Simulation summary

Q: What does hybrid DFT (HSE06) give for the (0 0 1) AsRhV surface in #62 (terminated by V over As, from the bulk band edges)?
A: The electron affinity is 3.64 eV.

Q: What does hybrid DFT (HSE06) give for the (1 0 0) CaO2SSn surface in #99 (terminated by SnOS over CaO, from the bulk band edges)?
A: The electron affinity is 5.42 eV.

Task: estimate the hybrid DFT (HSE06) result for the (100) surface of Sr2ZnGe2O7 in P-421m (ending in O over Sr, from the bulk band edges).
Answer: electron affinity 3.24 eV

Task: estimate the hybrid DFT (HSE06) result for the (1 0 0) BiFS2Sr surface in #129 (terminated by BiFS2Sr over BiFS2Sr, from the bulk band edges).
Answer: electron affinity 3.84 eV

Task: estimate the r²SCAN+rVV10 result for the (011) surface of Ba6As2PN in P21/c (ending in half a plane of Ba over Ba, from the bulk band edges).
Answer: electron affinity 1.91 eV

Task: estimate the r²SCAN+rVV10 result for the (1 0 1) MgTe3Zn2 surface in #9 (terminated by MgTe3Zn2 over MgTe3Zn2, from the bulk band edges).
Answer: electron affinity 3.44 eV

Task: estimate the hybrid DFT (HSE06) result for the (010) surface of wurtzite-derived Mg2SbN3 in Cmc21 (ending in Mg2SbN3 over Mg2SbN3, from the bulk band edges).
Answer: electron affinity 3.16 eV

Task: estimate the DFT (r2SCAN) result for the (1 1 0) Ba2F8Sn surface in #12 (terminated by F over Ba, from the bulk band edges).
Answer: electron affinity 2.02 eV

Q: What does hybrid DFT (HSE06) give for the (1 1 1) BaO13Ti6 surface in #2 (terminated by O over 2 O and Ti, from the bulk band edges)?
A: The electron affinity is 3.53 eV.

Q: What does DFT (r2SCAN) give for the (210) surface of MgZn3S4 in P-43m (ending in half a plane of Zn over half a plane of S, Zn (out of MgZn) and 2 S, from the bulk band edges)?
A: The electron affinity is 3.24 eV.

Q: What does hybrid DFT (HSE06) give for the (0 0 1) Cu2MgSiTe4 surface in #121 (terminated by half a layer of Cu over 2 Te, from the bulk band edges)?
A: The electron affinity is 3.49 eV.

Q: What does hybrid DFT (HSE06) give for the (10-11) rhombohedral AgBiSe2 surface in #166 (terminated by half a layer of Ag over Se, from the bulk band edges)?
A: The electron affinity is 4.54 eV.